Simulation summary

Crystal  System  Theory  Remark  Result
a regular Ge-Ge bond with added F near the interface of GeO2 on Ge(001)  1.1 Å into the Ge from interface 1  HSE06  one site in one model  net spin moment (charge state -1) 0.00 μB; length of the F atom's shortest bond, to Ge (charge state -1) 1.849 Å; intrinsic atomic orbital (IAO) charge of the F atom (charge state -1) -0.59 e
substitutional Zn on an Al site near the amorphous Al2O3/amorphous InGa3Zn2O8 interface  at a depth of 0.7 Å in amorphous Al2O3 from interface 1, 6-fold coordinated by O  HSE06  one site in one model  net spin moment (charge state -1) 0.00 μB; length of the Zn atom's shortest bond, to O (charge state -1) 1.962 Å; intrinsic atomic orbital (IAO) charge of the Zn atom (charge state -1) 1.57 e
near-interfacial V_O (H added) in SiO2/Si(001)  within non-crystalline SiO2, 0.5 Å from interface no. 1  HSE06  one site in one model; the passivant doesn't stay bonded at the defect; its rebonding leaves an atom further out short of a bond  net spin moment (charge state +3) 0.00 μB; length of the H atom's shortest bond, to O (charge state +3) 0.986 Å; intrinsic atomic orbital (IAO) charge of the H atom (charge state +3) 0.42 e
near-interface V_Al in a pseudomorphic Al0.5Ga0.5N/GaN(0001) heterostructure  6.0 Å from interface 2 into the Al0.5Ga0.5N facing the N-polar (000-1) face of GaN, bonded to 4 N  HSE06  one site in one model; a broken-symmetry spin state  net spin moment (charge state +1) 0.00 μB; shortest distance across the vacancy, N-N (charge state +1) 3.54 Å; largest Hirshfeld spin of one atom, on N (charge state +1) 0.76 μB
an O vacancy with added 2 H near the interface of SiO2 on Si0.75Ge0.25(001) strained to Si  0.3 Å into the Si0.75Ge0.25 from interface 1  HSE06  one site in one model  net spin moment (charge state 0) 0.00 μB
near-interface V_N–H complex for h-BN on single-layer MoS2  1.8 Å into the h-BN from interface 1  HSE06+D3(BJ)  one site in one model  net spin moment (charge state +2) 0.00 μB; length of the H atom's shortest bond, to B (charge state +2) 1.419 Å; intrinsic atomic orbital (IAO) charge of the H atom (charge state +2) 0.00 e
a C dangling bond (backed by three Si) with added S near the interface of SiO2 on the polar faces of 4H-SiC  0.9 Å into the 4H-SiC from interface 2, the C face, (000-1), of 4H-SiC against SiO2  HSE06  one site in one model  net spin moment (charge state -1) 0.00 μB; length of the S atom's shortest bond, to C (charge state -1) 1.792 Å; intrinsic atomic orbital (IAO) charge of the S atom (charge state -1) -0.33 e
O-deficient site (V_O) with added N close to the a-HfO2/a-SiO2 interface  within non-crystalline HfO2, 2.7 Å from interface no. 1  HSE06  one site in one model; the defect moves or rebonds away from this site  net spin moment (charge state +4) 1 μB; length of the N atom's shortest bond, to O (charge state +4) 1.336 Å; intrinsic atomic orbital (IAO) charge of the N atom (charge state +4) 0.10 e; largest Hirshfeld spin of one atom, on N (charge state +4) 0.58 μB